r2SCAN with semicore states run on melt-quenched amorphous InGaZnO4 (quench rate 270 K/ps), O atom (bonded to 2 Ga and 1 Zn at 1.78 to 2.09 Å), pristine, quenched model 1 (remark: such values missed their lab check; a learned potential made the glass) finished: quadrupole coupling C_Q of ¹⁷O = 4.85 MHz